First-principles data

Mo3VSe7Te (space group P3m1), Sb substituting for Se (site 7 of 7), 3.57% Sb by rVV10 → mean density of states in a window of roughly ±0.4 eV centred on E$_{F}$ 0.345 states/eV per atom, spin polarisation near the Fermi level -12.55 %, total magnetic moment per cell 3.557 μB, maximum site-projected spin moment 0.924 μB
tetragonal Nb$_{4}$N$_{3}$, $\mathrm{Ce_{Nb}}$ defect (4-fold site), 12.5% Ce by r2SCAN+SOC → mean density of states in a window of roughly ±0.4 eV centred on E$_{F}$ 0.557 states/eV per atom
kotulskite (palladium monotelluride) (space group P6$_{3}$/mmc, #194), $\mathrm{Bi_{Pd}}$ defect, 4.17% Bi by DFT (PBEsol) (remark: doubtful) → mean density of states in a window of roughly ±0.4 eV centred on E$_{F}$ 0.477 states/eV per atom
ZrIr$_{3}$B$_{4}$ (space group P6$_{3}$/m, #176), $\mathrm{O_{B}}$ defect (6-fold site), 1 in 16 by AM05 → mean density of states in a window of roughly ±0.4 eV centred on E$_{F}$ 0.235 states/eV per atom
Cr2Hf2C3 (space group P-1) by DFT (PBEsol) → mean density of states in a window of roughly ±0.4 eV centred on E$_{F}$ 0.565 states/eV per atom
Mn2FePdNi8 (space group Amm2), neutral Ni vacancy (site 3 of 5), 24-atom cell by DFT (PBEsol) → mean density of states in a window of roughly ±0.4 eV centred on E$_{F}$ 1.012 states/eV per atom, spin polarisation near the Fermi level -4.89 %, total magnetic moment per cell 28.36 μB, maximum site-projected spin moment 3.388 μB
AuAgSb (space group F$\bar{4}$3m, #216), neutral $\mathrm{C_{i}}$ defect, 24-atom cell by r2SCAN+SOC → mean density of states in a window of roughly ±0.4 eV centred on E$_{F}$ 0.349 states/eV per atom
HfTe3 (space group P21/m), Zr substituting for Hf, 1 in 8 by r2SCAN meta-GGA → mean density of states in a window of roughly ±0.4 eV centred on E$_{F}$ 0.296 states/eV per atom